First-principles data

At the r²SCAN+rVV10 level, the reaction C5H15N2OSi* + H* → C5H16N2OSi at a full inhibitor layer of tris(dimethylamino)(methyl)silane (bound by SiMe(NMe2)3 + H* → SiC5H15N2* + C2H7N; 1.4 per nm²) on amorphous SiO2 with 4.1 OH per nm² (1.45 nm² cell) (remark: this method missed its lab check on layers' densities and losses; one patch of a glass that a learned potential made; the slab has a lower form) shows a reaction energy including product desorption of 5.09 eV.
According to optB88-vdW//rev-vdW-DF2, the surface reaction SiHBr(a) → SiBr(a) + H(a) on the Si termination of TiSi(210) (unit cell axes b < c < a) (remark: not checked against measurements) has a ΔE_rxn (species adsorbed separately) of 0.20 eV.
According to RPBE//r²SCAN+rVV10, the reaction CH3* → CH2* + H* (decomposition of an adsorbed fragment; the group's H moves to a surface Si atom that is two bonds from its site) at two neighbouring top atoms (Si-CH3 and bare Si) on otherwise H-covered 4H-SiC(0001) (0.98 nm² cell) (remark: not checked against measurements) has a reaction energy, E(products) − E(reactants) of 0.66 eV.
According to optB88-vdW//rev-vdW-DF2, the elementary step MoOCl2* + * → MoCl2* + O* on Mo(321) (remark: this method puts whole depositions too far uphill) has a ΔE_rxn (species adsorbed separately) of -0.49 eV.
According to RPBE//rev-vdW-DF2, CHNH* -> CNH* + H* on IrSi(011) with Si termination, in the b < a < c setting (remark: not checked against measurements) has a ΔE_rxn (species adsorbed separately) of 0.48 eV.
According to RPBE//rev-vdW-DF2, the reaction Ir(chd)* → Ir* + chd* on Ir(211) (chd: 1,3-cyclohexadiene) (remark: this method puts whole depositions too far uphill) has a ΔE_rxn (species adsorbed separately) of -0.21 eV.
At the r²SCAN+rVV10 level, the reaction SiH2I2 → SiHI2* + H* on bare Cu(111) (0.88 nm² cell) (remark: not checked against measurements) shows an energy of the adsorbed products relative to the separated reactants of -1.69 eV.
According to RPBE//rev-vdW-DF2, decomposition of adsorbed SiF2(CH3)2 to adsorbed SiF2CH3 and adsorbed CH3 on the Ru(0001) surface (remark: not checked against measurements) has a ΔE_rxn (species adsorbed separately) of -0.23 eV.
At the r²SCAN+rVV10//rev-vdW-DF2 level, CHNH(ads) → CNH(ads) + H(ads) on Si-terminated C54-phase TiSi2(111) (remark: not checked against measurements; the surface itself rearranges) shows a ΔE_rxn (species adsorbed separately) of 0.94 eV.
According to r²SCAN+rVV10, the reaction [C4H10O3P]H* + Mo(NtBu)2(NMe2)2 → [C4H10O3P]Mo(NtBu)2(NMe2)* + HNMe2 (Mo(NtBu)2(NMe2)2 = bis(tert-butylimido)bis(dimethylamido)molybdenum) at a full inhibitor layer of butylphosphonic acid (bound by BuPO3H2 → PC4H10O3* + ½ H2; 5.4 per nm²), less one molecule per cell, on bare W(110) (1.48 nm² cell) (remark: not checked against measurements; a product has no bond to the surface, and might desorb; other bonds change too; the reference layer relaxed to a lower form) has a reaction energy including product desorption, relative to the separated reactants of 0.42 eV.
According to optB88-vdW//r²SCAN+rVV10, the reaction O-H* + HfCl4 → O-HfCl3* + HCl at a full inhibitor layer of aniline (bound by aniline + OH* → C6H6N* + H2O; 4.5 per nm²), less one molecule per cell, on a-Al2O3 with a surface OH coverage of 7.2 per nm² (1.11 nm² supercell) (remark: not checked against measurements; one patch of a glass that a learned potential made; the slab has a lower form) has a reaction energy including product desorption, relative to the separated reactants of -0.63 eV.
At the RPBE//r²SCAN+rVV10 level, the etch step (*NH)2(*O)Si(OH) + HF(g) → (*NH)(*O)SiF(OH) + *NH2 (HF breaking the Si-N back bond, with a neighbouring group of the surface as the proton's relay) on amorphous Si2N2O with 1.7 NH2, 3.4 OH and 3.4 NH per nm² (at the Si that starts bonded to O at 1.62, O at 1.66, N at 1.70 and N at 1.73 Å, whose 1.70 Å bond breaks, 1.18 nm² cell) (remark: not checked against measurements; its edge-sharing tetrahedra may be unusually reactive; one patch of a glass that a learned potential made; one site of one small amorphous model; the surface is metastable, as it has a lower form) shows a reaction energy from separated reactants to product of 0.92 eV.
According to rev-vdW-DF2, the dissociation of adsorbed Ta(CH3O)3(NH) to adsorbed Ta(CH3O)3 and NH on N-terminated ε-TaN(10-11) (remark: this method puts whole depositions too far uphill) has a ΔE_rxn (species adsorbed separately) of 0.00 eV.
At the r²SCAN+rVV10//rev-vdW-DF2 level, H atom transfer from adsorbed SiHI2 to the Si-terminated Mo3Si(110) surface, leaving SiI2* (remark: not checked against measurements) shows a ΔE_rxn (species adsorbed separately) of 0.27 eV.
At the RPBE//rev-vdW-DF2 level, the surface reaction CH3CH(CH3)N* + O* ⟶ CH3C(CH3)N* + OH* on the Ni(111) slab (remark: not checked against measurements) shows a ΔE_rxn (species adsorbed separately) of 0.27 eV.
At the rev-vdW-DF2//r²SCAN+rVV10 level, the reaction Mo(NtBu)2(NMe2)2 → C12H29MoN4* + H* (by C-H scission, with the H going to the surface's N; Mo(NtBu)2(NMe2)2 = bis(tert-butylimido)bis(dimethylamido)molybdenum) on bare TiN(100) (1.78 nm² cell) (remark: not checked against measurements; other bonds change too; the product is barely a minimum) shows an energy of the adsorbed products relative to the separated reactants of -1.67 eV.
According to r²SCAN+rVV10, the reaction WCl5 → WCl4* + Cl* on bare Co(0001) surface (0.84 nm² supercell) (remark: not checked against measurements; its electronic state is in doubt) has an energy of the adsorbed products relative to the separated reactants, with surface annealing of -4.63 eV.
At the optB88-vdW//rev-vdW-DF2 level, the dissociation of SiIN(C(CH3)(NCH(CH3)2))(CH(CH3)2)* into SiN(C(CH3)(NCH(CH3)2))(CH(CH3)2)* and I* on Ni-terminated δ-Ni2Si(100) (b < a < c setting) (remark: not checked against measurements; the surface itself rearranges) shows a ΔE_rxn (species adsorbed separately) of -0.67 eV.
According to rev-vdW-DF2, the reaction RuCl2(CO)2* → RuCl2(CO)* + CO* on Ru/Si-terminated CsCl-type RuSi(110) (remark: this method puts whole depositions too far uphill) has a ΔE_rxn (species adsorbed separately) of 0.02 eV.
According to rev-vdW-DF2//r²SCAN+rVV10, the reaction AlCl2* → AlCl* + Cl* (decomposition of an adsorbed fragment; the group's Cl moves to a surface Si atom that is two bonds from its site, and its Al atom bonds to a surface Si atom that is three or more bonds from its site) at the two atoms of one dimer (Si-AlCl2 and Si-Cl) on otherwise adsorbate-free Si(001)-(2×1) (2.36 nm² surface cell) (remark: not checked against measurements; the initial surface has a lower form; the surface rearranged as it relaxed) has a reaction energy, E(products) − E(reactants) of 0.04 eV and a reaction energy for forming the product at the most favourable site found of -0.64 eV.
At the r²SCAN+rVV10//rev-vdW-DF2 level, the dissociation of adsorbed CH3NCH2 into adsorbed CH3NCH and H on Mo/Si-terminated tetragonal MoSi2(110) (remark: not checked against measurements) shows a ΔE_rxn (species adsorbed separately) of -0.01 eV.
At the RPBE//rev-vdW-DF2 level, the reaction CCN* → C2* + N* on Rh(111) (remark: not checked against measurements) shows a ΔE_rxn (species adsorbed separately) of 0.66 eV.
At the RPBE//rev-vdW-DF2 level, the decomposition of chemisorbed or physisorbed AlHI2 to surface-bound AlHI and I on Al/Rh-terminated RhAl(110) (remark: this method puts whole depositions too far uphill; a bond is so stretched that an adsorbate may be little more than its pieces) shows a ΔE_rxn (species adsorbed separately) of -0.75 eV.
At the RPBE//rev-vdW-DF2 level, the reaction cyclo[C(CCH2)CCHCHCH]* → cyclo[C(C)CCHCHCH]* + CH2* on Ni/Si-terminated NiSi(111) (remark: not checked against measurements; the surface itself rearranges) shows a ΔE_rxn (species adsorbed separately) of 0.12 eV.
According to ωB97M-V//r²SCAN+rVV10, the reaction N-H* + SiMe2(tBu)(NMe2) → N-SiMe2(tBu)* + HNMe2 (SiMe2(tBu)(NMe2) = (tert-butyl)(dimethylamino)dimethylsilane) on a-Si3N4 with an areal density of 4.3 per nm² for NH2 and 4.3 per nm² for NH (1.16 nm² supercell) (remark: not checked against measurements; its edge-sharing tetrahedra may be unusually reactive; one patch of a glass that a learned potential made; the slab has a lower form) has an energy of the adsorbed products relative to the separated reactants of -1.03 eV, a reaction energy including product desorption, relative to the separated reactants of -0.63 eV and a ΔE_des (gaseous product) of 0.40 eV.
According to RPBE//rev-vdW-DF2, the reaction Al(N(CH3)2)(Cp)* → Al(N(CH3)2)* + (Cp)* on Al/Sc-terminated Al3Sc(111) (remark: this method puts whole depositions too far uphill) has a ΔE_rxn (species adsorbed separately) of -0.63 eV.
At the RPBE//r²SCAN+rVV10 level, the reaction SiH2* → SiH* + H* (decomposition of an adsorbed fragment; the group's H moves to a surface Ge atom that is two bonds from its site) bridging the two atoms of one dimer (Ge and Ge) on otherwise clean 2×1-reconstructed Ge(001) under an in-plane strain of +1.5% (2.64 nm² surface cell) (remark: not checked against measurements) shows a reaction energy, E(products) − E(reactants) of 0.32 eV.
At the rev-vdW-DF2 level, Co(tmeda)Cl2 + AlI2 → Co(tmeda)Cl + AlClI2 with each species adsorbed on Al/Co-terminated CoAl(110) (tmeda: tetramethylethylenediamine) (remark: this method puts whole depositions too far uphill; a bond is so stretched that an adsorbate may be little more than its pieces; an adsorbate has partly split) shows a ΔE_rxn (species adsorbed separately) of -1.16 eV.
At the r²SCAN+rVV10//rev-vdW-DF2 level, the reaction RuF5* + AlCl2* → RuF4* + AlCl2F* on the Al-terminated RuAl(100) surface (remark: this method puts whole depositions too far uphill) shows a ΔE_rxn (species adsorbed separately) of -2.85 eV.
At the r²SCAN+rVV10 level, the reaction O-H* + Hf(NMe2)4 → O-Hf(NMe2)3* + HNMe2 (Hf(NMe2)4 = tetrakis(dimethylamido)hafnium) at a full inhibitor layer of methanethiol (bound by MeSH + OH* → CH3S* + H2O; 3.3 per nm²) on a-HfO2 with a surface OH coverage of 6.7 per nm² (1.19 nm² supercell) (remark: not checked against measurements; one patch of a glass that a learned potential made) shows an energy of the adsorbed products relative to the separated reactants of -1.73 eV and a reaction energy including product desorption, relative to the separated reactants of -1.14 eV.
According to rev-vdW-DF2, Al(N(CH3)2)(C2H5)(ad) dissociation to Al(C2H5)(ad) + N(CH3)2(ad) over Al3Ta(110) (Al termination) (remark: this method puts whole depositions too far uphill) has a ΔE_rxn (species adsorbed separately) of 0.52 eV.
At the ωB97M-V//r²SCAN+rVV10 level, the reaction O-H* + Ru(EtCp)2 → O-Ru(EtCp)* + EtCpH (Ru(EtCp)2 = bis(ethylcyclopentadienyl)ruthenium) at a full inhibitor layer of aniline (bound by aniline + OH* → C6H6N* + H2O; 2.3 per nm²) on hydroxylated monoclinic ZrO2(-111), with 4.5 bridging OH per nm² (1.33 nm² cell) (remark: not checked against measurements) shows a reaction energy including product desorption, relative to the separated reactants of 1.53 eV.